C₂CoSm (Cc, no. 9); r2SCAN+rVV10; bulk modulus B 182 GPa